{"compound": "In5Sb", "space_group": "Cmmm", "method": "r²SCAN+rVV10", "net magnetization [μB/atom]": 0.0}
{"compound": "PdK2As", "space_group": "Cmcm", "method": "PBEsol", "net magnetization [μB/atom]": 0.1}
{"compound": "InGeP", "space_group": "Imm2", "method": "r²SCAN", "net magnetization [μB/atom]": 0.0}
{"compound": "GaSc2CaC", "space_group": "P4/mmm", "method": "r²SCAN", "net magnetization [μB/atom]": 0.0}
{"compound": "PaCaP2", "space_group": "Fd-3m", "method": "r²SCAN", "net magnetization [μB/atom]": 0.1}
{"compound": "Nb4Ag2O11", "space_group": "Cmm2", "method": "HSE06", "net magnetization [μB/atom]": 0.0}
{"compound": "ZnBa2Si", "space_group": "P6_3/mmc", "method": "r²SCAN", "net magnetization [μB/atom]": 0.0}
{"compound": "AuBeC2N3", "space_group": "Pmmn", "method": "r²SCAN+rVV10", "net magnetization [μB/atom]": 0.0}
{"compound": "delafossite CuScO2", "space_group": "R-3m", "method": "r²SCAN", "net magnetization [μB/atom]": 0.0}
{"compound": "InNd2Ge2", "space_group": "P4/mbm", "method": "r²SCAN", "remark": "4f moments left out", "net magnetization [μB/atom]": 0.0}
{"compound": "BaYAgO3", "space_group": "C2/m", "method": "r²SCAN", "net magnetization [μB/atom]": 0.0}
{"compound": "ScNaF4", "space_group": "P4/nbm", "method": "r²SCAN", "net magnetization [μB/atom]": 0.0}
{"compound": "SrCuBi", "space_group": "P63/mmc", "method": "r²SCAN", "net magnetization [μB/atom]": 0.0}
{"compound": "Lu2TcAg", "space_group": "P4/mmm", "method": "r²SCAN", "net magnetization [μB/atom]": 0.0}
{"compound": "CuInGeS4", "space_group": "I-4", "method": "r²SCAN+rVV10", "net magnetization [μB/atom]": 0.0}
{"compound": "TaScN2", "space_group": "R3m", "method": "r²SCAN", "net magnetization [μB/atom]": 0.0}
{"compound": "In4Pt4Li", "space_group": "R-3m", "method": "r²SCAN", "net magnetization [μB/atom]": 0.0}
{"compound": "Ti2Te3", "space_group": "R3m", "method": "r²SCAN+D4", "remark": "the magnetic order is undecided", "net magnetization [μB/atom]": 0.4}
{"compound": "Ti2YO5F", "space_group": "Cm", "method": "r²SCAN", "net magnetization [μB/atom]": 0.0}
{"compound": "OsHfSi", "space_group": "P-62m", "method": "rev-vdW-DF2", "net magnetization [μB/atom]": 0.0}
{"compound": "TlSb", "space_group": "Fm-3m", "method": "PBE", "net magnetization [μB/atom]": 0.0}
{"compound": "HfSrN2", "space_group": "P6_3/mmc", "method": "r²SCAN+rVV10", "net magnetization [μB/atom]": 0.0}
{"compound": "Li3PS4", "space_group": "Cm", "method": "r²SCAN", "net magnetization [μB/atom]": 0.0}
{"compound": "Rb4ZnSbCl3", "space_group": "Pmn21", "method": "HSE06", "net magnetization [μB/atom]": 0.0}